Computed values

an N dangling bond (backed by two Si) near the interface of Si3N4 on Si(001), 1.6 Å into the amorphous Si3N4 from interface 1, total charge 0, reaction: N• + H2 → N-H + H by HISS + transition-state theory with a kT/h prefactor (remark: one path at one site in one model; the dangling bond's spin starts on another atom; the bonds that change differ from those named; not checked against measurements) -> log10 of the ZPE-corrected forward rate constant in s⁻¹ at 125 °C -3.5, log10 of the ZPE-corrected forward rate constant in s⁻¹ at 400 °C 3.4, decadic logarithm of the ZPVE-corrected rate constant of the reverse reaction in s⁻¹ at 125 °C 0.2, decadic logarithm of the ZPVE-corrected rate constant of the reverse reaction in s⁻¹ at 400 °C 5.7
threefold-coordinated N with a dangling bond (bonded to three Ga) near SiO2/Al0.25Ga0.75N interfaces on polar Al0.25Ga0.75N faces, 1.0 Å into the Al0.25Ga0.75N from interface 2, the N face, (000-1), of Al0.25Ga0.75N against SiO2, total charge 0, reaction: N• + H2 → N-H + H by r²SCAN + transition-state theory with a kT/h prefactor (remark: one path at one site in one model; not checked against measurements) -> log10 of the ZPE-corrected forward rate constant in s⁻¹ at 125 °C 9.4, log10 of the ZPE-corrected forward rate constant in s⁻¹ at 400 °C 11.1, decadic logarithm of the ZPVE-corrected rate constant of the reverse reaction in s⁻¹ at 125 °C 2.7, decadic logarithm of the ZPVE-corrected rate constant of the reverse reaction in s⁻¹ at 400 °C 7.1
Si DB backed by three Si atoms near the Si(001)/HfO2 interface, 0.7 Å into the Si from interface 2, the lower (001) face of Si against HfO2, total charge 0, reaction: Si• + H2 → Si-H + H by r²SCAN + transition-state theory with a kT/h prefactor (remark: one path at one site in one model; the released atom ends up bonded, not free; the same calculation in HSE06 missed its lab check) -> log10 of the ZPE-corrected forward rate constant in s⁻¹ at 125 °C 3.0, log10 of the ZPE-corrected forward rate constant in s⁻¹ at 400 °C 7.3, decadic logarithm of the ZPVE-corrected rate constant of the reverse reaction in s⁻¹ at 125 °C 2.6, decadic logarithm of the ZPVE-corrected rate constant of the reverse reaction in s⁻¹ at 400 °C 7.0
an O vacancy near the interface of amorphous Al2O3 on bixbyite In2O3(001), 5.2 Å into the amorphous Al2O3 from interface 1, total charge 0, reaction: the O vacancy + H2 → 2 H on its cations by r²SCAN + transition-state theory with a kT/h prefactor (remark: one path at one site in one model; not checked against measurements) -> log10 of the ZPE-corrected forward rate constant in s⁻¹ at 125 °C 3.1, log10 of the ZPE-corrected forward rate constant in s⁻¹ at 400 °C 7.3, decadic logarithm of the ZPVE-corrected rate constant of the reverse reaction in s⁻¹ at 125 °C -16.0, decadic logarithm of the ZPVE-corrected rate constant of the reverse reaction in s⁻¹ at 400 °C -4.0
V_O near the a-La2O3/a-SiO2 interface, 0.5 Å into the amorphous La2O3 from interface 1, total charge 0, reaction: the O vacancy + H2 → 2 H on its cations by HISS + transition-state theory with a kT/h prefactor (remark: one path at one site in one model; not checked against measurements) -> log10 of the ZPE-corrected forward rate constant in s⁻¹ at 125 °C 10.6, log10 of the ZPE-corrected forward rate constant in s⁻¹ at 400 °C 11.8, decadic logarithm of the ZPVE-corrected rate constant of the reverse reaction in s⁻¹ at 125 °C -2.3, decadic logarithm of the ZPVE-corrected rate constant of the reverse reaction in s⁻¹ at 400 °C 4.2
C dangling bond (backed by three Si) near the interface of nitrided SiO2 on 4H-SiC(11-20), 0.7 Å into the 4H-SiC from interface 2, total charge 0, reaction: C• + H2 → C-H + H by r²SCAN+rVV10 + transition-state theory with a kT/h prefactor (remark: one path at one site in one model; the same calculation in HSE06 missed its lab check) -> log10 of the ZPE-corrected forward rate constant in s⁻¹ at 125 °C 6.3, log10 of the ZPE-corrected forward rate constant in s⁻¹ at 400 °C 9.2, decadic logarithm of the ZPVE-corrected rate constant of the reverse reaction in s⁻¹ at 125 °C 8.1, decadic logarithm of the ZPVE-corrected rate constant of the reverse reaction in s⁻¹ at 400 °C 10.3
O dangling bond (backed by one Ge) near the interface of GeO2 on Ge(001), 5.0 Å into the amorphous GeO2 from interface 2, total charge 0, reaction: O-H + H′2 → O-H′ + HH′ by RPBE + transition-state theory with a kT/h prefactor (remark: one path at one site in one model; not checked against measurements) -> log10 of the ZPE-corrected forward rate constant in s⁻¹ at 125 °C -21.5, log10 of the ZPE-corrected forward rate constant in s⁻¹ at 400 °C -7.2, decadic logarithm of the ZPVE-corrected rate constant of the reverse reaction in s⁻¹ at 125 °C -21.5, decadic logarithm of the ZPVE-corrected rate constant of the reverse reaction in s⁻¹ at 400 °C -7.2
a regular Zn-O bond near the interface of amorphous Al2O3 on amorphous InGa3Zn2O8, 1.6 Å into the amorphous InGa3Zn2O8 from interface 1, total charge 0, reaction: Zn-O + H2 → Zn-H + H-O by HISS + transition-state theory with a kT/h prefactor (remark: one path at one site in one model; not checked against measurements) -> log10 of the ZPE-corrected forward rate constant in s⁻¹ at 125 °C 7.4, log10 of the ZPE-corrected forward rate constant in s⁻¹ at 400 °C 9.9, decadic logarithm of the ZPVE-corrected rate constant of the reverse reaction in s⁻¹ at 125 °C 10.0, decadic logarithm of the ZPVE-corrected rate constant of the reverse reaction in s⁻¹ at 400 °C 11.4
Si dangling bond back-bonded to two Si and one O near the interface of the HfO2/SiO2/Si(001) stack, 0.5 Å into the Si from interface 4, the lower (001) face of Si against SiO2, total charge 0, reaction: Si-H + HCl → Si-Cl + H2 by HSE06 + transition-state theory with a kT/h prefactor (remark: one path at one site in one model; not checked against measurements) -> log10 of the ZPE-corrected forward rate constant in s⁻¹ at 125 °C -0.6, log10 of the ZPE-corrected forward rate constant in s⁻¹ at 400 °C 5.1, decadic logarithm of the ZPVE-corrected rate constant of the reverse reaction in s⁻¹ at 125 °C -4.6, decadic logarithm of the ZPVE-corrected rate constant of the reverse reaction in s⁻¹ at 400 °C 2.8
unsaturated bond on a Ga atom bonded to three N atoms, close to the interface of Al2O3 on Al0.25Ga0.75N(0001), 0.9 Å into the Al0.25Ga0.75N from interface 1, the Ga face, (0001), of Al0.25Ga0.75N against Al2O3, total charge 0, reaction: Ga-H + H′2 → Ga-H′ + HH′ by RPBE + transition-state theory with a kT/h prefactor (remark: one path at one site in one model; not checked against measurements) -> log10 of the ZPE-corrected forward rate constant in s⁻¹ at 125 °C 0.0, log10 of the ZPE-corrected forward rate constant in s⁻¹ at 400 °C 5.5, decadic logarithm of the ZPVE-corrected rate constant of the reverse reaction in s⁻¹ at 125 °C -5.3, decadic logarithm of the ZPVE-corrected rate constant of the reverse reaction in s⁻¹ at 400 °C 2.4
a regular O atom near the interface of amorphous HfO2 on amorphous In2O3, 3.2 Å into the amorphous HfO2 from interface 1, total charge +1, reaction: O-H → H on another O, sought towards the channel's middle by HSE06 + transition-state theory with a kT/h prefactor (remark: one path at one site in one model; not checked against measurements) -> log10 of the ZPE-corrected forward rate constant in s⁻¹ at 125 °C 8.8, log10 of the ZPE-corrected forward rate constant in s⁻¹ at 400 °C 10.7, decadic logarithm of the ZPVE-corrected rate constant of the reverse reaction in s⁻¹ at 125 °C 3.5, decadic logarithm of the ZPVE-corrected rate constant of the reverse reaction in s⁻¹ at 400 °C 7.6
threefold-coordinated C atom with one dangling bond and three Si neighbours, near the interface between Al2O3 and 4H-SiC(0001), 0.9 Å into the 4H-SiC from interface 2, the C face, (000-1), of 4H-SiC against Al2O3, total charge +1, reaction: among the atoms of C-H + H in a bond of the channel, a step that breaks C-Si, C-H and Al-H and forms C-H and C-Al by HISS + transition-state theory with a kT/h prefactor (remark: one path at one site in one model; a more direct path may be much lower; the reactants have a lower arrangement; the same calculation in HSE06 missed its lab check) -> log10 of the ZPE-corrected forward rate constant in s⁻¹ at 125 °C -8.5, log10 of the ZPE-corrected forward rate constant in s⁻¹ at 400 °C 0.5